Calculated properties

According to r²SCAN+rVV10, a (110)-oriented surface of Mo8 O10 Zn1 (space group I41md, #109) has an E_vac − EF of 4.03 eV.
At the r2SCAN level, the (10-11) surface of Pt2B (space group P63/mmc) shows a surface energy per unit area of 1.26 J m-2.